Formula & Space group & System & Functional & Remark & Result & measured \\
\hline
IrRhPt10 & I4/mmm & - & LDA (VWN) & - & density of electronic states g(E) within roughly 0.4 eV on either side of the Fermi level 1.485 states/eV per atom & - \\
Zr$_2$Nb$_2$AlGa & #63 & - & AM05 & - & density of electronic states g(E) within roughly 0.4 eV on either side of the Fermi level 0.809 states/eV per atom & - \\
Ca2Mg4PdPt3 & Amm2 & - & GGA-PBEsol & - & bulk elastic modulus 76 GPa & - \\
HfCu & #67 & - & GGA-PBEsol & - & cell volume per atom 16 Å^3/atom & - \\
CsRbCd$_2$Sb$_2$ & #99 & - & r²SCAN & - & E$_{form}$ -0.5 eV per atom & - \\
SrCaNI & #186 & - & r²SCAN & doubtful & harmonic mean of the directional hole effective masses 5.463 mₑ & - \\
K$_2$TlVSe$_4$ & #121 & - & GGA-PBEsol & - & electron effective mass 1.14 mₑ & - \\
AgZnGe & #216 & - & rev-vdW-DF2 & without LO-TO splitting & ω$_{max}$(Γ) 158 cm-1 & - \\
Pb$_2$HgO$_2$Cl$_2$ & #12 & - & RPA@r2SCAN & - & E$_{form}$ -1.1 eV per atom & - \\
SrAl$_2$H$_2$ & #164 & on the lattice of SrGa2H2 & GGA-PBEsol & - & intrinsic resistivity at 300 K 18 μΩ cm & - \\
3C-silicon carbide & #216 & - & PBEsol on HSE06 bands + SOC & - & directionally averaged electron mobility at 300 K 2158 cm²/(V s); average electron mobility in the strained plane at 300 K 2158 cm²/(V s); 300 K electron mobility, perpendicular to the plane of strain 2158 cm²/(V s); p-type carrier mobility at 300 K (orientational average) 175.0 cm²/(V s); 300 K average hole mobility in the plane of the applied strain 175.0 cm²/(V s); mobility of holes along the normal to the strained plane at T = 300 K 175.0 cm²/(V s) & electron mobility 1000 cm²/(V s) (3C, 300 K, Hall mobility), hole mobility 50 cm²/(V s) (β (cubic)) \\
SrSnN$_2$ & #122 & - & HSE & - & calculated minimum direct band gap 2.273 eV & - \\
Pd2Ga2Ge & P-3m1 & - & MACE-MPA-0 (machine-learned potential) & - & G$_{Hill}$ 26.02 GPa; VRH Young's modulus 71.52 GPa; elastic stiffness constant C$_{11}$ 119.3 GPa; elastic stiffness constant C$_{12}$ 70.21 GPa; elastic stiffness constant C$_{13}$ 80.68 GPa; elastic stiffness constant C$_{33}$ 168.3 GPa & - \\
ZrW$_2$S$_2$Se$_4$ & #164 & - & r2SCAN+rVV10 & without LO-TO splitting & ω$_{max}$(Γ) 340 cm-1 & - \\
Ca$_2$ThTe$_2$S$_2$ & #65 & - & GGA-PBEsol & - & bulk elastic modulus 39 GPa & - \\
Nb$_2$W$_3$Mo$_4$ & #164 & +1% biaxial strain in the (0001) plane, other dimensions held & HISS & - & density of electronic states g(E) within roughly 0.2 eV on either side of the Fermi level 0.274 states/eV per atom; energy difference ΔE with respect to the unstrained lattice 6.554 meV/atom; mean in-plane stress (negative in compression) 6.390 GPa & - \\
PbBeZn2S4 & P3m1 & - & PET-OMat-S (machine-learned potential) & without LO-TO splitting & ω$_{max}$(Γ) 511 cm-1 & - \\
Hf$_2$ZrCN$_2$ & #139 & - & HSE & - & density of electronic states g(E) within roughly 0.2 eV on either side of the Fermi level 0.199 states/eV per atom & - \\
Na$_2$InYI$_6$ & #146 & - & DD-PBE0 & - & calculated minimum direct band gap 4.231 eV & - \\
SrSc$_2$In$_3$ & #123 & - & HSE & - & density of electronic states g(E) within roughly 0.2 eV on either side of the Fermi level 0.497 states/eV per atom & - \\
CsScS$_2$ & #194 & -1.5% uniaxial strain along [1-100] & MACE-MPA-0+D3(BJ) (machine-learned potential) & - & cell volume per atom 25 Å^3/atom & - \\
LaAgCdP2 & P3m1 & - & PET-OMAD-S (machine-learned potential) & - & lowest zone-center optical phonon frequency (negative if imaginary) 67.41 cm-1; mean κ$_{lat}$ (T = 300 K) 2.218 W m-1 K-1; κ$_{ph}$(300 K) perpendicular to the c axis 2.632 W m-1 K-1; phonon thermal conductivity along the c-axis at 300 K 1.390 W m-1 K-1; average lattice thermal conductivity of the isotopically pure crystal at 300 K 2.232 W m-1 K-1 & - \\
GdCuMnGe$_2$ & #119 & - & GGA-PBEsol & - & a-axis lattice constant 4.007 Å; unit cell dimension c 10.48 Å; ρ$_{calc}$ 8.309 g/cm^3; avg. NN distance r$_{NN}$ 2.559 Å; min. Cu–1NN distance 2.425 Å; longest Cu bond length in the first coordination shell 2.425 Å & - \\
WV$_2$TaC$_4$ & #160 & - & r²SCAN & - & cell volume per atom 10 Å^3/atom & - \\
Sr$_2$Mg$_2$SiGe & #99 & -2.25% uniaxial strain along [110], other dimensions held & HSE & - & calculated band gap 0.0 eV & - \\
PdAg$_7$ & #225 & - & r²SCAN & - & density of electronic states g(E) within roughly 0.2 eV on either side of the Fermi level 0.230 states/eV per atom & - \\
NbMnRuIr & #216 & - & LAK & doubtful: it includes the strain energy of another functional's geometry & E$_{form}$ -0.6 eV per atom & - \\
DyIrSi3 & I4mm & +1% uniaxial strain along [100] & MVS & doubtful: the cells may be in different spin or electronic states, so their differences needn't come from the stated change & magnetization M 1.0 μ_B/atom & - \\
RbCs$_2$Bi & #225 & - & GGA-PBEsol & - & elastic stiffness constant C$_{11}$ 10.02 GPa; elastic stiffness constant C$_{12}$ 9.81 GPa; elastic stiffness constant C$_{44}$ 10.00 GPa & - \\
InMoO$_4$F & #12 & +1.5% uniaxial strain along [001] & DD-r2SCANH & - & calculated minimum direct band gap 7.483 eV & - \\
Sc$_2$InAl$_2$N$_5$ & #12 & - & r²SCAN & - & electron effective mass 0.58 mₑ & - \\
In2GaPSb2 & P3m1 & - & GGA-PBEsol & without LO-TO splitting & ω$_{max}$(Γ) 299 cm-1 & - \\